DFT results

When a neutral H interstitial defect in Mo3 Re1 S4 Se4 (Pmm2) (simulation box of 24 atoms) is calculated with BEEF-vdW, the density of states within about 0.4 eV of the Fermi level is 0.439 states/eV per atom.

When P on the C site in a sheet of C2 F3 Sc4 (1 in every 8 substituted) is calculated with r²SCAN, the density of states within about 0.4 eV of the Fermi level is 0.302 states/eV per atom.

We ran HSE on Al on the Ge site (site 2 of 2) in Ge1 Pd2 (P31m) (1 in every 9 substituted) and found that its density of states within about 0.4 eV of the Fermi level is 0.207 states/eV per atom.

We ran GGA-PBEsol on a neutral Ga vacancy (site 2 of 2) in Ag1 Ga4 Zn7 (P-3m1) (simulation box of 48 atoms) and found that its density of states within about 0.4 eV of the Fermi level is 0.312 states/eV per atom.

When Se3 Ta1 Te1 W1 (P3m1) is calculated with TM, the density of states within about 0.4 eV of the Fermi level is 0.416 states/eV per atom.

When A15 W3Si is calculated with r²SCAN, the density of states within about 0.4 eV of the Fermi level is 0.415 states/eV per atom, the shear modulus (Hill average) is 155.4 GPa, the Young's modulus (Hill average) is 397.1 GPa, the elastic constant C11 is 569.1 GPa, the elastic constant C12 is 162.1 GPa and the elastic constant C44 is 129.6 GPa.

When Hf3Zr3NiSb2 (P31m) is calculated with MS-B86bl, the density of states within about 0.4 eV of the Fermi level is 0.721 states/eV per atom.

We ran HSE12s on Zr12Ni4Si11Ge (P1) and found that its density of states within about 0.4 eV of the Fermi level is 0.371 states/eV per atom.